Calculated properties

MnVF6 (P-1, triclinic) by r2SCAN+U => number of electrons in occupied 3d states per Mn atom 5.1, occupied Mn 3d band center relative to the valence band maximum -1.77 eV, number of electrons in occupied 3d states per V atom 2.7, occupied V 3d band center relative to the valence band maximum -4.19 eV, number of electrons in occupied 2p states per F atom 5.6, occupied F 2p band center relative to the valence band maximum -4.43 eV
Ag2CdGeO4 (I-4, tetragonal) by r²SCAN => number of electrons in occupied 4p states per Ge atom 1.0, band center ε_4p − EF of occupied Ge states -4.92 eV, number of electrons in occupied 2p states per O atom 5.1, band center ε_2p − EF of occupied O states -3.52 eV
Fe2MnGa (Immm, orthorhombic) by r²SCAN => Bader partial charge averaged over Fe sites -0.02 e, Bader partial charge averaged over Mn sites 0.28 e, Bader partial charge averaged over Ga sites -0.25 e
C10H11ClO4S (P21) by r2SCAN+rVV10 => mean atoms-in-molecules (AIM) basin volume for C 9.8 Å³, mean atoms-in-molecules (AIM) basin volume for H 6.1 Å³, mean atoms-in-molecules (AIM) basin volume for O 16.0 Å³, mean atoms-in-molecules (AIM) basin volume for S 5.5 Å³, mean atoms-in-molecules (AIM) basin volume for Cl 29.2 Å³
La2Ag2SnSi (P3m1) by r²SCAN => electric field gradient (EFG) Vzz at tin nuclei 0.67 ×10²¹ V/m², EFG asymmetry parameter η at the Sn site 0.00, electric field gradient (EFG) Vzz at silicon nuclei -0.76 ×10²¹ V/m², EFG asymmetry parameter η at the Si site 0.00
Tl3Mg2CoF9 (P-3m1, trigonal) by r2SCAN+U => mean atoms-in-molecules (AIM) basin volume for Tl 23.5 Å³, mean atoms-in-molecules (AIM) basin volume for Mg 4.6 Å³, mean atoms-in-molecules (AIM) basin volume for Co 9.2 Å³, mean atoms-in-molecules (AIM) basin volume for F 13.0 Å³
SrBi2Te4 (Cmcm, orthorhombic) by r2SCAN+rVV10 => mean atoms-in-molecules (AIM) basin volume for Sr 21.4 Å³, mean atoms-in-molecules (AIM) basin volume for Bi 26.4 Å³, mean atoms-in-molecules (AIM) basin volume for Te 44.0 Å³
BaPdPt (Imma) by r²SCAN => avg. Im ε_inter for λ from 800 to 2500 nm 20
BaAg2GeTeS3 (P1, triclinic) by r2SCAN+rVV10 => mean atomic volume 25 Å^3/atom
TiCuSb (I4/mmm) by r²SCAN => ρ × λ (worst axis) 30.2 ×10⁻¹⁶ Ω m²
In5GaSn2 (Pbam) by r²SCAN => number of electrons in occupied 4p states per Ga atom 1.8, band center ε_4p − EF of occupied Ga states -3.95 eV, number of electrons in occupied 5s states per Sn atom 1.6, band center ε_5s − EF of occupied Sn states -6.42 eV, number of electrons in occupied 5p states per Sn atom 2.3, band center ε_5p − EF of occupied Sn states -3.16 eV
C6H20CoN2O12 (P-1, triclinic) by r2SCAN+U+rVV10 => electron effective mass mn* (density of states) 16 m₀, effective density of states in the conduction band at 300 K 1.5e+21 per cm³, separation between the lowest conduction band and the next one of the same spin 0.67 eV, ΔE from CBM to opposite-spin CBM 0.67 eV, hole effective mass 35 m₀, m*_DOS,h 19 m₀
Sc2GaVO6 (R3, rhombohedral) by r2SCAN+U => conduction-band effective mass parallel to the ab plane 33 m₀, conduction-band effective mass along c 12 m₀
KIF4 (potassium tetrafluoroiodate) (I4/mcm, tetragonal) by r²SCAN => band gap Eg neglecting spin-orbit coupling (r2SCAN) 3.45 eV
MgFeGe2O6 (C2/c, monoclinic) by r2SCAN+U => electric field gradient (EFG) Vzz at magnesium nuclei -1.90 ×10²¹ V/m², EFG asymmetry parameter η at the Mg site 0.14, Mg quadrupolar coupling magnitude 9.12 MHz, frequency of the uppermost Mg NQR line 2.73 MHz, electric field gradient (EFG) Vzz at iron nuclei 18.0 ×10²¹ V/m², EFG asymmetry parameter η at the Fe site 0.25
NbMoB (Cmcm, orthorhombic) by r²SCAN => bare conduction-electron plasma energy Ep 4.55 eV, minimum unscreened plasma energy over polarizations 4.37 eV, lowest bulk plasmon energy 23.08 eV, fraction of incident sunlight absorbed by an opaque specimen 42 %, visible transmittance T_vis at a film thickness of 10 nm 17 %, width of the hyperbolic frequency range 0.00 eV